Computed values

compound; space group; functional; remark; energy of mixing from RuB2 and RuC2 in the Pmmn structure [meV/atom]
RuBC; #38; vdW-DF3-opt1; doubtful: the cell and its end members may not have kept one structure; 63.53